Computed values

compound; space group; system; theory; remark; apparent carrier concentration from the magnitude of the mean Hall coefficient at 295 K [×10²² cm⁻³]; Hall mobility per nm of mean free path at 295 K [cm² V⁻¹ s⁻¹]
tetragonal CaCu₂Si₂; I4/mmm; r2SCAN-relaxed structure; PBEsol + Boltzmann transport with a constant mean free path; the same calculation in r2SCAN missed its lab check; 8.40; 0.611